First-principles data

intermediate in the gas-phase ligand metathesis TiF4 + Al(CH3)2Cl → TiClF3 + Al(CH3)2F, singlet, with both the reactant and the product bonds; PBE0-D3(BJ)//ωB97X-D3(BJ) (remark: not checked against measurements); relative enthalpy ΔH at 298 K (isolated reactants taken as zero): -82.4 kJ mol⁻¹
the product complex of the gas-phase ligand exchange Ti(CH3)Cl3 + AlH3 → TiH(CH3)Cl2 + AlH2Cl, singlet; ωB97M-V//ωB97X-D3(BJ) (remark: not checked against measurements); relative enthalpy ΔH at 298 K (isolated reactants taken as zero): -87.6 kJ mol⁻¹
reactant complex of the gas-phase reaction Al(CH3CH(CH3)O)(CH3)2 + SiCl(OSiH3)3 → Al(CH3)2Cl + Si(OSiH3)3(OCH(CH3)2), singlet; second reactant: a molecular model of a chloride; surface modeled: silica; PBE0-D3(BJ)//ωB97X-D3(BJ) (remark: not checked against measurements); relative enthalpy ΔH at 298 K (isolated reactants taken as zero): -105.0 kJ mol⁻¹
product complex of the gas-phase protolysis CoCp(CO)2 + HCOOH → Co(HCOO)(CO)2 + CpH, total electron spin 0; PW6B95-D3(BJ)//ωB97X-D3(BJ) (remark: not checked against measurements); relative enthalpy ΔH at 298 K (isolated reactants taken as zero): 61.3 kJ mol⁻¹
product complex of the gas-phase ligand exchange Cu(dmap)2 + AlH3 → CuH(dmap) + AlH2(dmap), doublet; dmap: 1-dimethylamino-2-propoxide; r2SCAN-D4//ωB97X-D3(BJ) (remark: not checked against measurements); relative enthalpy ΔH at 298 K (isolated reactants taken as zero): -279.1 kJ mol⁻¹
reactant adduct in the vapor-phase ligand-exchange step SiHCl3 + AlI3 → SiCl3I + AlHI2, total electron spin 0; PBE0-D3(BJ)//ωB97X-D3(BJ) (remark: not checked against measurements); relative enthalpy ΔH at 298 K (isolated reactants taken as zero): -31.8 kJ mol⁻¹
the product complex of the gas-phase ligand exchange VOCl3 + Al(CH3)3 → VO(CH3)Cl2 + Al(CH3)2Cl, singlet; ωB97M-V//ωB97X-D3(BJ) (remark: not checked against measurements); relative enthalpy ΔH at 298 K (isolated reactants taken as zero): -119.9 kJ mol⁻¹
an intermediate of the gas-phase silylation Ir(acac)(CO)2 + Si2H6 → Ir(SiH3)(CO)2 + SiH3OC(CH3)(CHC(CH3)(O)), singlet, whose only reacting bonds are the old Ir-O and the new Ir-Si; acac: acetylacetonate; PBE0-D3(BJ)//ωB97X-D3(BJ) (remark: not checked against measurements); relative enthalpy ΔH at 298 K (isolated reactants taken as zero): -61.7 kJ mol⁻¹
reactant complex (RC) for the insertion reaction RhCl3 + SiCl2 → Rh(SiCl3)Cl2 in the gas phase, total electron spin 0; r2SCAN-D4//ωB97X-D3(BJ) (remark: not checked against measurements; a ground state's spin is unsure); relative enthalpy ΔH at 298 K (isolated reactants taken as zero): -131.4 kJ mol⁻¹
the product complex of the gas-phase ligand exchange Ga(C2H5)3 + BH3 → GaH(C2H5)2 + BH2CH2CH3, singlet; PW6B95-D3(BJ)//ωB97X-D3(BJ) (remark: not checked against measurements); relative enthalpy ΔH at 298 K (isolated reactants taken as zero): -158.8 kJ mol⁻¹
reactant complex (RC) for the insertion reaction MoOF4 + SiCl2 → MoO(SiCl2F)F3 in the gas phase, total electron spin 0; PBE0-D3(BJ)//ωB97X-D3(BJ) (remark: not checked against measurements); relative enthalpy ΔH at 298 K (isolated reactants taken as zero): -32.6 kJ mol⁻¹
intermediate of the gas-phase reaction MoOCl4 + Si(OSiH3)3 → MoCl4 + Si(O)(OSiH3)3, doublet, with both the old and the new bonds; second reactant: a molecular model of an E′ centre, which is a threefold Si with an unpaired electron; surface modeled: silica; ωB97M-V//ωB97X-D3(BJ) (remark: not checked against measurements); relative enthalpy ΔH at 298 K (isolated reactants taken as zero): -373.4 kJ mol⁻¹
product complex of the gas-phase silylation Hf(N(CH3)2)4 + SiH4 → Hf(N(CH3)2)3(SiH3) + HN(CH3)2, total electron spin 0; PBE0-D3(BJ)//ωB97X-D3(BJ) (remark: not checked against measurements); relative enthalpy ΔH at 298 K (isolated reactants taken as zero): 6.9 kJ mol⁻¹
reactant adduct in the vapor-phase ligand-exchange step WF6 + Al(CH3)2Cl → WClF5 + Al(CH3)2F, total electron spin 0; r2SCAN-D4//ωB97X-D3(BJ) (remark: not checked against measurements); relative enthalpy ΔH at 298 K (isolated reactants taken as zero): -22.6 kJ mol⁻¹
product complex for the gas-phase ligand-exchange reaction AlCl3 + Zn(C2H5)2 → Al(C2H5)Cl2 + Zn(C2H5)Cl, total electron spin 0; ωB97M-V//ωB97X-D3(BJ) (remark: not checked against measurements); relative enthalpy ΔH at 298 K (isolated reactants taken as zero): -137.7 kJ mol⁻¹
intermediate in the gas-phase ligand metathesis TiBr4 + Al(CH3)2Cl → TiBr3Cl + Al(CH3)2Br, singlet, with both the reactant and the product bonds; PBE0-D3(BJ)//ωB97X-D3(BJ) (remark: not checked against measurements); relative enthalpy ΔH at 298 K (isolated reactants taken as zero): -50.5 kJ mol⁻¹
product complex of the gas-phase protolysis Rh(C2H4)2(acac) + HCl → Rh(C2H4)2Cl + Hacac, singlet; Hacac: acetylacetone (enol), acac: acetylacetonate; ωB97M-V//ωB97X-D3(BJ) (remark: not checked against measurements); relative enthalpy ΔH at 298 K (isolated reactants taken as zero): -41.1 kJ mol⁻¹
reactant complex of the gas-phase reaction Hf(CH3O)3Cp + Si(OH)(NH2)3 → Hf(OSi(NH2)3)(CH3O)2Cp + CH3OH, singlet; second reactant: a molecular model of a silanol on nitride; surface modeled: silicon nitride; PW6B95-D3(BJ)//ωB97X-D3(BJ) (remark: not checked against measurements); relative enthalpy ΔH at 298 K (isolated reactants taken as zero): -52.5 kJ mol⁻¹
product complex for the gas-phase ligand-exchange reaction AlF3 + AlI3 → AlF2I + AlFI2, total electron spin 0; PBE0-D3(BJ)//ωB97X-D3(BJ) (remark: not checked against measurements); relative enthalpy ΔH at 298 K (isolated reactants taken as zero): -174.0 kJ mol⁻¹
encounter complex in the gas-phase protolytic reaction of NbCl5 with HCOOH yielding Nb(HCOO)Cl4 and HCl, total electron spin 0; ωB97M-V//ωB97X-D3(BJ) (remark: not checked against measurements); relative enthalpy ΔH at 298 K (isolated reactants taken as zero): -77.8 kJ mol⁻¹
intermediate of the gas-phase silylation RuCp2 + SiH4 → Ru(SiH3)Cp + CpH, singlet, of the bonds the reaction breaks or makes it has only Ru-C (old) and Ru-Si (new); PW6B95-D3(BJ)//ωB97X-D3(BJ) (remark: not checked against measurements); relative enthalpy ΔH at 298 K (isolated reactants taken as zero): 115.9 kJ mol⁻¹
reactant adduct in the vapor-phase ligand-exchange step RhCl(PF3)2 + Si2H6 → RhH(PF3)2 + SiH3SiH2Cl, total electron spin 0; PW6B95-D3(BJ)//ωB97X-D3(BJ) (remark: not checked against measurements); relative enthalpy ΔH at 298 K (isolated reactants taken as zero): -97.1 kJ mol⁻¹
product complex for the gas-phase ligand-exchange reaction Rh(CH2CHCH2)3 + SiH2I2 → Rh(CH2CHCH2)2I + SiH2ICH2CHCH2, total electron spin 0; r2SCAN-D4//ωB97X-D3(BJ) (remark: not checked against measurements); relative enthalpy ΔH at 298 K (isolated reactants taken as zero): -52.0 kJ mol⁻¹
the reactant complex of the gas-phase ligand exchange TiBr4 + SiH3N(CH3)2 → Ti(N(CH3)2)Br3 + SiH3Br, singlet; PW6B95-D3(BJ)//ωB97X-D3(BJ) (remark: not checked against measurements); relative enthalpy ΔH at 298 K (isolated reactants taken as zero): -40.9 kJ mol⁻¹
reactant complex of the gas-phase protolysis Ni(acac)2 + N2H4 → Ni(NH2NH)(acac) + Hacac, triplet; Hacac: acetylacetone (enol), acac: acetylacetonate; ωB97M-V//ωB97X-D3(BJ) (remark: not checked against measurements; a ground state's spin is unsure); relative enthalpy ΔH at 298 K (isolated reactants taken as zero): -87.9 kJ mol⁻¹
an intermediate of the gas-phase ligand exchange TiCl4 + Al(N(CH3)2)3 → Ti(N(CH3)2)Cl3 + Al(N(CH3)2)2Cl, singlet, with both the old and the new bonds; r2SCAN-D4//ωB97X-D3(BJ) (remark: not checked against measurements); relative enthalpy ΔH at 298 K (isolated reactants taken as zero): -117.8 kJ mol⁻¹
pre-reaction complex of the gas-phase oxidative addition NiCl2 + HCl → NiHCl3, triplet spin state; PBE0-D3(BJ)//ωB97X-D3(BJ) (remark: not checked against measurements); relative enthalpy ΔH at 298 K (isolated reactants taken as zero): -37.5 kJ mol⁻¹
the reactant complex of the gas-phase protolysis HfF4 + HCOOH → Hf(HCOO)F3 + HF, singlet; PW6B95-D3(BJ)//ωB97X-D3(BJ) (remark: not checked against measurements); relative enthalpy ΔH at 298 K (isolated reactants taken as zero): -91.9 kJ mol⁻¹
intermediate of the gas-phase reaction Al(CH3CH(CH3)O)(CH3)2 + Si(NH2)4 → Al(CH3)2(NH2) + Si(NH2)3(OCH(CH3)2), singlet, with both the old and the new bonds; second reactant: a molecular model of an amino group; surface modeled: silicon nitride; ωB97M-V//ωB97X-D3(BJ) (remark: not checked against measurements); relative enthalpy ΔH at 298 K (isolated reactants taken as zero): -86.0 kJ mol⁻¹
the reactant complex of the gas-phase oxidative addition Ru(CH2CHCHCH2)(CO)2 + NH3 → RuH(CH2CHCHCH2)(NH2)(CO)2, singlet; PW6B95-D3(BJ)//ωB97X-D3(BJ) (remark: not checked against measurements); relative enthalpy ΔH at 298 K (isolated reactants taken as zero): -91.4 kJ mol⁻¹
intermediate of the gas-phase ligand exchange MoO2Cl2 + Al(N(CH3)2)3 → MoO2(N(CH3)2)Cl + Al(N(CH3)2)2Cl, singlet, with both the reactant and the product bonds; PW6B95-D3(BJ)//ωB97X-D3(BJ) (remark: not checked against measurements); relative enthalpy ΔH at 298 K (isolated reactants taken as zero): -135.1 kJ mol⁻¹
intermediate of the gas-phase oxidative addition NbCp(CO)3 + H2 → NbH2Cp(CO)3, singlet, with both the reactant and the product bonds; r2SCAN-D4//ωB97X-D3(BJ) (remark: not checked against measurements); relative enthalpy ΔH at 298 K (isolated reactants taken as zero): -79.4 kJ mol⁻¹